DFT results

- adsorbate-free TiN(100) paired with non-crystalline Al2O3 bearing 7.2 OH per square nanometre, initial uptake of MoOCl4 after the inhibitor acetic acid (100 Pa; a full layer wherever it stays), precursor at 10 Pa: transition-state theory on rev-vdW-DF2//r2SCAN+rVV10 (no better than guessing on published processes) (remark: this method missed its lab check on sticking probabilities; first steps on ideal surfaces, not a film's selectivity; one patch of a glass that a learned potential made; the limits are for a further step that takes 1 s or no time; the slab has a lower form; this approach missed its lab check on selectivity; uptake on TiN(100) is rough) lower limit of log10 of the uptake rate on TiN(100) over that on Al2O3 at 250 °C 5.1, upper limit of the common logarithm of the ratio of the uptake rate on the (100) surface of TiN to that on Al2O3 at 250 °C 23.9